Ni in place of one Rh atom in the top plane of the Rh(100) surface by RPBE on rescaled rev-vdW-DF2 geometries (remark: the same calculation in rev-vdW-DF2 missed its lab check on pure metals; run without spin, though it may be magnetic) => substitution energy relative to bulk Rh and ferromagnetic bulk Ni -0.01 eV, energy change on moving the impurity to this site from an equivalent site 3.7 Å below the surface -0.22 eV
one N atom filling a single Ti vacancy 5.1 Å beneath the Si/Ti-terminated (0001) facet of Ti5Si3, N relaxes off the site by RPBE on rescaled rev-vdW-DF2 geometries (remark: the same calculation in rev-vdW-DF2 missed its lab check on pure metals) => substitutional incorporation energy (N source: gaseous NH3 minus 3/2 H2, Ti sink: crystalline Ti) 1.28 eV
substitutional Cl impurity at a lattice site 5.4 Å beneath the (100) surface of Cu by BEEF-vdW on rescaled rev-vdW-DF2 geometries (remark: the same calculation in rev-vdW-DF2 missed its lab check on pure metals) => incorporation energy of Cl in place of Cu (Cl supplied by gaseous HCl minus ½ H2, displaced atom going to crystalline Cu) 2.16 eV
Si-terminated Mo3Si(110) with one Si atom in the surface plane replaced by O, O relaxes off the site by BEEF-vdW on rescaled rev-vdW-DF2 geometries (remark: the same calculation in rev-vdW-DF2 missed its lab check on pure metals) => E_sub (O from H2O(g) − H2(g), Si to Si(s)) 1.49 eV, energy change on moving the impurity to this site from an equivalent site 3.2 Å below the surface -2.65 eV
substitutional O impurity at a lattice site 4.6 Å beneath the (10-10) surface of Ru, O relaxes off the site by r²SCAN+rVV10 on rescaled rev-vdW-DF2 geometries (remark: the same calculation in rev-vdW-DF2 missed its lab check on pure metals) => E_sub (O from H2O(g) − H2(g), Ru to Ru(s)) 3.80 eV
one As atom filling a single Co vacancy 4.1 Å beneath the Al/Co-terminated (110) facet of CoAl by r²SCAN+rVV10 on rescaled rev-vdW-DF2 geometries (remark: the same calculation in rev-vdW-DF2 missed its lab check on pure metals; the slab may have a lower magnetic state) => E_sub (As from AsH3(g) − 3/2 H2(g), Co to FM bulk Co) 2.66 eV
NiSi(111) slab with one Cu atom substituted at the Ni site 4.0 Å below its Ni/Si-terminated surface, axes b < a < c by RPBE on rescaled rev-vdW-DF2 geometries (remark: the same calculation in rev-vdW-DF2 missed its lab check on pure metals) => ΔE for host + Cu(s) → host with Cu replacing one Ni + Ni(s, ferromagnetic) 1.23 eV
Sn_Si in TiSi2(111) (C54 phase, Si termination, depth 4.4 Å), axes a < b < c by r²SCAN+rVV10 on rescaled rev-vdW-DF2 geometries (remark: the same calculation in rev-vdW-DF2 missed its lab check on pure metals; the clean surface is partly reconstructed) => substitutional defect formation energy with chemical potentials from solid α-Sn and solid Si 1.35 eV
Mg in place of one Si atom 1.9 Å below the Si-terminated PtSi(011) surface, axes b < a < c by BEEF-vdW on rescaled rev-vdW-DF2 geometries (remark: the same calculation in rev-vdW-DF2 missed its lab check on pure metals) => formation energy of substitutional Mg on the Si site (referenced to the elemental solids) 0.02 eV, energy change on moving the impurity to this site from an equivalent site 5.1 Å below the surface 0.50 eV
substitutional F impurity at a lattice site 4.7 Å beneath the (111) surface of Al, F relaxes off the site by rev-vdW-DF2 (remark: this method missed its lab check on pure metals) => incorporation energy of F in place of Al (F supplied by gaseous HF minus ½ H2, displaced atom going to crystalline Al) 0.03 eV
substitutional As impurity at a lattice site 4.4 Å beneath the (110) surface of Mo by BEEF-vdW on rescaled rev-vdW-DF2 geometries (remark: the same calculation in rev-vdW-DF2 missed its lab check on pure metals) => substitutional incorporation energy (As source: gaseous AsH3 minus 3/2 H2, Mo sink: crystalline Mo) -0.28 eV
molybdenum substituted for one ruthenium atom 2.2 Å beneath the CsCl-type RuSi(110) surface terminated by both ruthenium and silicon by RPBE on rescaled rev-vdW-DF2 geometries (remark: the same calculation in rev-vdW-DF2 missed its lab check on pure metals) => formation energy of substitutional Mo on the Ru site (referenced to the elemental solids) 1.40 eV, energy change on moving the impurity to this site from an equivalent site 4.2 Å below the surface 0.29 eV
WSi2(112) (tetragonal, Si termination) with Ni on one top-plane Si site by rev-vdW-DF2 (remark: this method missed its lab check on pure metals; metastable, as the impurity lies lower away from the site) => substitution energy relative to bulk Si and ferromagnetic bulk Ni 0.62 eV, energy change on moving the impurity to this site from an equivalent site 4.4 Å below the surface -0.79 eV
Ta in place of one W atom in the top plane of the W(100) surface by BEEF-vdW on rescaled rev-vdW-DF2 geometries (remark: the same calculation in rev-vdW-DF2 missed its lab check on pure metals; a whole plane shifted sideways, so it may depend on the slab's size) => formation energy of substitutional Ta on the W site (referenced to the elemental solids) -0.65 eV, energy change on moving the impurity to this site from an equivalent site 4.6 Å below the surface -0.39 eV
Mg in place of one Ir atom 2.2 Å below the stepped Ir(211) surface by r²SCAN+rVV10 on rescaled rev-vdW-DF2 geometries (remark: the same calculation in rev-vdW-DF2 missed its lab check on pure metals) => formation energy of substitutional Mg on the Ir site (referenced to the elemental solids) -1.25 eV, energy change on moving the impurity to this site from an equivalent site 4.6 Å below the surface -0.63 eV
Ru in place of one N atom 2.4 Å below the N-terminated ε-TaN(10-11) surface, Ru relaxes off the site by r²SCAN+rVV10 on rescaled rev-vdW-DF2 geometries (remark: the same calculation in rev-vdW-DF2 missed its lab check on pure metals; metastable, as a structure with a displaced host atom lies over 1 eV lower) => substitution energy (Ru taken from solid Ru, N returned to gaseous NH3 minus 3/2 H2) 6.51 eV, energy change on moving the impurity to this site from an equivalent site 4.8 Å below the surface -0.66 eV
Si-terminated NbSi2(10-12) with one Nb atom 4.1 Å below the surface replaced by Br, Br relaxes off the site by rev-vdW-DF2 (remark: this method missed its lab check on pure metals; a host atom moved far off its site) => incorporation energy of Br in place of Nb (Br supplied by gaseous HBr minus ½ H2, displaced atom going to crystalline Nb) 5.49 eV
Br in place of one Sc atom 2.6 Å below the Al/Sc-terminated Al3Sc(111) surface, Br relaxes off the site by BEEF-vdW on rescaled rev-vdW-DF2 geometries (remark: the same calculation in rev-vdW-DF2 missed its lab check on pure metals) => incorporation energy of Br in place of Sc (Br supplied by gaseous HBr minus ½ H2, displaced atom going to crystalline Sc) 3.33 eV, energy change on moving the impurity to this site from an equivalent site 4.9 Å below the surface -1.50 eV
Mg on W's site in amorphous W2C, mean over sites by r2SCAN (remark: not checked against measurements; a learned potential made the glass) => substitution energy with bulk Mg and bulk W as reference states 0.11 eV
Cl in place of one Al atom in the top plane of the Al/Ir-terminated IrAl(110) surface, Cl relaxes off the site by r²SCAN+rVV10 on rescaled rev-vdW-DF2 geometries (remark: the same calculation in rev-vdW-DF2 missed its lab check on pure metals) => incorporation energy of Cl in place of Al (Cl supplied by gaseous HCl minus ½ H2, displaced atom going to crystalline Al) 2.04 eV, energy change on moving the impurity to this site from an equivalent site 4.4 Å below the surface -5.85 eV
W_Mo in MoSi2(110) (tetragonal, Mo/Si termination, site depth 4.6 Å) by rev-vdW-DF2 (remark: this method missed its lab check on pure metals) => formation energy of substitutional W on the Mo site (referenced to the elemental solids) 0.44 eV
one C atom replacing one Si atom 0.4 Å under the Si-terminated (10-12) face of TaSi2, C relaxes off the site by RPBE on rescaled rev-vdW-DF2 geometries (remark: the same calculation in rev-vdW-DF2 missed its lab check on pure metals) => C-on-Si formation energy E_form (chemical potentials: gas-phase CH4 − 2 H2 for C, elemental solid for Si) 3.42 eV, energy change on moving the impurity to this site from an equivalent site 4.2 Å below the surface -1.15 eV
substitutional Mg impurity at a lattice site 1.9 Å beneath the (100) surface of Pd by rev-vdW-DF2 (remark: this method missed its lab check on pure metals) => formation energy of substitutional Mg on the Pd site (referenced to the elemental solids) -2.26 eV, energy change on moving the impurity to this site from an equivalent site 3.9 Å below the surface -0.12 eV
one As atom replacing one Al atom 5.8 Å under the Al-terminated (100) face of RuAl by RPBE on rescaled rev-vdW-DF2 geometries (remark: the same calculation in rev-vdW-DF2 missed its lab check on pure metals) => substitutional incorporation energy (As source: gaseous AsH3 minus 3/2 H2, Al sink: crystalline Al) 0.31 eV
one F atom filling a single Rh vacancy 4.3 Å beneath the Al/Rh-terminated (110) facet of RhAl by RPBE on rescaled rev-vdW-DF2 geometries (remark: the same calculation in rev-vdW-DF2 missed its lab check on pure metals) => incorporation energy of F in place of Rh (F supplied by gaseous HF minus ½ H2, displaced atom going to crystalline Rh) 3.44 eV
S in place of one Ir atom 3.5 Å below the Si-terminated IrSi(011) surface, axes b < a < c by r²SCAN+rVV10 on rescaled rev-vdW-DF2 geometries (remark: the same calculation in rev-vdW-DF2 missed its lab check on pure metals; a whole plane shifted sideways, so it may depend on the slab's size) => E_sub (S from H2S(g) − H2(g), Ir to Ir(s)) 2.32 eV
one B atom replacing one Sc atom 2.6 Å under the Sc-terminated (010) face of ScSi, axes c < a < b, B relaxes off the site by RPBE on rescaled rev-vdW-DF2 geometries (remark: the same calculation in rev-vdW-DF2 missed its lab check on pure metals; metastable, as a structure with a displaced host atom lies over 1 eV lower) => substitutional incorporation energy (B source: gaseous BH3 minus 3/2 H2, Sc sink: crystalline Sc) 3.32 eV
Si-terminated ZrSi2(021) with one Zr atom 1.1 Å below the surface replaced by Ta, axes c < a < b by rev-vdW-DF2 (remark: this method missed its lab check on pure metals) => formation energy of substitutional Ta on the Zr site (referenced to the elemental solids) 0.97 eV, energy change on moving the impurity to this site from an equivalent site 4.6 Å below the surface -0.13 eV
Ru in place of one Ni atom 0.7 Å below the Si-terminated NiSi2(111) surface by rev-vdW-DF2 (remark: this method missed its lab check on pure metals) => ΔE for host + Ru(s) → host with Ru replacing one Ni + Ni(s, ferromagnetic) -0.05 eV, energy change on moving the impurity to this site from an equivalent site 3.8 Å below the surface 0.21 eV
Pt_Si in RhSi(011) (MnP type, Si termination, depth 1.4 Å), axes b < a < c, Pt relaxes off the site by rev-vdW-DF2 (remark: this method missed its lab check on pure metals) => formation energy of substitutional Pt on the Si site (referenced to the elemental solids) 2.55 eV, energy change on moving the impurity to this site from an equivalent site 4.2 Å below the surface -0.47 eV
Ga in place of one Ni atom in the top plane of the Ni-terminated δ-Ni2Si(100) surface, axes b < a < c by BEEF-vdW on rescaled rev-vdW-DF2 geometries (remark: the same calculation in rev-vdW-DF2 missed its lab check on pure metals; the clean slab may be magnetic) => E_sub (Ga from GaH3(g) − 3/2 H2(g), Ni to FM bulk Ni) -1.62 eV
CoSi(100) slab with one In atom substituted at the Co site 3.0 Å below its Co/Si-terminated surface by r²SCAN+rVV10 on rescaled rev-vdW-DF2 geometries (remark: the same calculation in rev-vdW-DF2 missed its lab check on pure metals; the slab may have a lower magnetic state; the clean slab may be magnetic; metastable, as a structure with a displaced host atom lies over 1 eV lower) => E_sub (In from InH3(g) − 3/2 H2(g), Co to FM bulk Co) 1.65 eV